Simulation summary

Cs₂Ga₂As₂O (No. 12); MACE-MPA-0 (machine-learned potential); shear modulus (VRH average) 16.40 GPa; Young's modulus (Voigt–Reuss–Hill average) 39.71 GPa; ν_VRH 0.211; longitudinal sound speed in the polycrystalline material 3.034 km s⁻¹; transverse elastic wave velocity in the polycrystal 1.837 km s⁻¹; elastic Debye temperature θ_D 199.3 K